{"formula": "GaP", "case": "C in an interstitial position (C_i), charge state +1, 1 unpaired electron, free-carrier scattering neglected, defect concentration 1 × 10²⁰ cm⁻³", "xc": "PBEsol (partly with r²SCAN force constants) + T-matrix and Boltzmann transport", "remark": "the same calculation in r2SCAN missed its lab check on dopants that give free carriers; the defect's scattering is probably a little low; leaves out scattering by the defect's spin or reorientation; from a small supercell, whose images affect the defect strongly", "lattice thermal conductivity at 200 K [W/(m K)]": 44.9, "lattice thermal conductivity at 400 K [W/(m K)]": 25.4, "lattice thermal conductivity at 600 K [W/(m K)]": 18.3}